Simulation summary

Calculations on tetragonal BaTe3 (001) with a cubic GaP (100) overlayer with r2SCAN+rVV10 with HSE06 band edges yield a valence band offset (GaP relative to BaTe3) of 0.05 eV and a conduction band offset (GaP relative to BaTe3) of 0.88 eV. Calculations on cubic CuI (100) with a tetragonal CdSnP2 (100) overlayer, coincidence cell 2 with r2SCAN+rVV10 (remark: not checked against measurements) yield a valence band offset (CdSnP2 relative to CuI) of -0.23 eV and a conduction band offset (CdSnP2 relative to CuI) of -0.93 eV. With r2SCAN+rVV10 with HSE06 band edges, we obtain for orthorhombic Ba2ZnSb2 (110) with a hexagonal InN (11-20) overlayer a valence band offset (InN relative to Ba2ZnSb2) of -1.33 eV and a conduction band offset (InN relative to Ba2ZnSb2) of -1.26 eV. Calculations on tetragonal ZnSiAs2 (110) with a B3 BeTe (110) overlayer with r2SCAN+rVV10 with HSE06 band edges (remark: not checked against measurements) yield a valence band offset (BeTe relative to ZnSiAs2) of -0.15 eV and a conduction band offset (BeTe relative to ZnSiAs2) of 0.54 eV. With r2SCAN+rVV10 with HSE06 band edges, we obtain for anosovite-type Ta3N5 (110) with a layered perovskite Ca3Ti2O7 (110) overlayer a valence band offset (Ca3Ti2O7 relative to Ta3N5) of -2.42 eV and a conduction band offset (Ca3Ti2O7 relative to Ta3N5) of -0.62 eV. Calculations on tetragonal Ba4As2O (001) with a SiC (110) [F-43m] overlayer with r2SCAN+rVV10 with HSE06 band edges yield a valence band offset (SiC relative to Ba4As2O) of -0.99 eV and a conduction band offset (SiC relative to Ba4As2O) of 0.11 eV. Calculations on B1 MgO (100) with a bixbyite Dy2O3 (110) overlayer with r2SCAN+rVV10 with HSE06 band edges (remark: 4f levels left out) yield a valence band offset (Dy2O3 relative to MgO) of 0.08 eV and a conduction band offset (Dy2O3 relative to MgO) of -1.12 eV. With r2SCAN+rVV10 with HSE06 band edges, we obtain for monoclinic Al2O3 (100) with a chalcopyrite CuBS2 (110) overlayer a valence band offset (CuBS2 relative to Al2O3) of 1.58 eV and a conduction band offset (CuBS2 relative to Al2O3) of -2.32 eV. Calculations on trigonal CaMg2N2 (10-11) with an orthorhombic GeS (100) overlayer with r2SCAN+rVV10 with HSE06 band edges yield a valence band offset (GeS relative to CaMg2N2) of 0.27 eV and a conduction band offset (GeS relative to CaMg2N2) of -1.34 eV. Calculations on rhombohedral RbNdSe2 (10-14) with a cubic GaP (110) overlayer with r2SCAN+rVV10 with HSE06 band edges (remark: 4f levels left out) yield a valence band offset (GaP relative to RbNdSe2) of 0.29 eV and a conduction band offset (GaP relative to RbNdSe2) of -0.01 eV. Calculations on Pnma MoO3(100) on P42/mnm TiO2(110) with r2SCAN+rVV10 with HSE06 band edges yield a valence band offset (MoO3 relative to TiO2) of -1.45 eV and a conduction band offset (MoO3 relative to TiO2) of -1.62 eV. Calculations on P4/mbm KAlF4(001) on P4/mmm K2PdCl4(001) with r2SCAN+rVV10 with HSE06 band edges yield a valence band offset (KAlF4 relative to K2PdCl4) of -3.04 eV and a conduction band offset (KAlF4 relative to K2PdCl4) of 3.61 eV.